Simulation summary

| Formula | Symmetry | System | Method | Remark | Result |
|---|---|---|---|---|---|
| VMoCu$_{10}$ | C2/m, No. 12 | - | r2SCAN | doubtful | average bond length from V to its 12 closest atoms 2.609 Å; average bond length from Mo to its 12 closest atoms 2.616 Å |
| InGa$_{3}$ | - | (100) film, ~8 Å slab cut parallel to the {110} planes of the tetragonal parent structure | AM05 | - | near-Fermi-level density of states (DOS, window half-width ≈ 0.2 eV) 0.391 states/eV per atom |
| AgAu$_{2}$VSe$_{4}$ | P-42m, No. 111 | - | AM05+U | doubtful: the cell and its end members may not have kept one structure | ΔE$_{mix}$ vs. P-43m Au$_{3}$VSe$_{4}$ and P-43m Ag$_{3}$VSe$_{4}$ 0.096 meV/atom |
| Ga8P2As3Sb3 | Pm | neutral Ga vacancy (site 4 of 8), 32-atom cell | HSE06 | - | theoretical maximum gap around the Fermi energy 0.454 eV; theoretical energy of the lowest unoccupied state relative to the highest occupied state 0.000 eV |